r²SCAN run on YSe2 (C2/m, No. 12), in the ScSe2 lattice finished: average DOS within approximately ±0.2 eV of the Fermi level = 0.149 states/eV per atom
TASK run on TaSn2S2Se4 (C2/m, No. 12), sheared by +2.25% between the [010] and [100] axes finished: average DOS within approximately ±0.2 eV of the Fermi level = 0.161 states/eV per atom
r²SCAN run on Sc4Ir3 (R-3m, No. 166), -0.5% [11-20] uniaxial strain finished: average DOS within approximately ±0.2 eV of the Fermi level = 0.577 states/eV per atom, strain energy = 0.177 meV atom⁻¹, stress along the uniaxial loading direction (positive for tension) = -0.648 GPa
MVS run on Ca2PbBiO6 (R3, No. 146), biaxial ε∥ = -1.5%, (10-10) plane finished: average DOS within approximately ±0.2 eV of the Fermi level = 0.189 states/eV per atom
r²SCAN run on YScSb (I4/mmm) finished: average DOS within approximately ±0.2 eV of the Fermi level = 1.236 states/eV per atom, modulus of rigidity (Hill average) = 42.25 GPa, Young's modulus (Voigt–Reuss–Hill average) = 106.4 GPa, stiffness matrix element C11 = 109.0 GPa, stiffness matrix element C12 = 49.91 GPa, stiffness matrix element C13 = 52.45 GPa
PBEsol+SOC run on SrCrO2 (P4/mmm, No. 123) (remark: not the ground state) finished: average DOS within approximately ±0.2 eV of the Fermi level = 0.735 states/eV per atom, highest spin magnetic moment among all atomic sites = 2.641 Bohr magnetons, largest absolute orbital contribution to an atom's magnetic moment = 0.042 Bohr magnetons
r2SCAN+rVV10 run on SrMgAuSi2 (I-4m2) finished: average DOS within approximately ±0.2 eV of the Fermi level = 0.223 states/eV per atom
LDA run on Pb2WTiO6 (C2/m, No. 12) finished: average DOS within approximately ±0.2 eV of the Fermi level = 0.360 states/eV per atom
SCAN run on Pb2HgSnTeSe3 (Pm, No. 6), pressurized to 6 GPa finished: average DOS within approximately ±0.2 eV of the Fermi level = 0.191 states/eV per atom
PBEsol run on Zr2Te (Cmcm, No. 63), biaxial ε∥ = +1.5%, (010) plane finished: average DOS within approximately ±0.2 eV of the Fermi level = 0.745 states/eV per atom, strain energy = 5.329 meV atom⁻¹, ⟨σ∥⟩ (tension positive) = 2.593 GPa
r²SCAN run on PbHg2Te3 (P-3m1, No. 164) finished: average DOS within approximately ±0.2 eV of the Fermi level = 0.296 states/eV per atom
optB88-vdW run on Co2Ni2AgAl5 (P2/m, No. 10), pressurized to 4 GPa finished: average DOS within approximately ±0.2 eV of the Fermi level = 0.486 states/eV per atom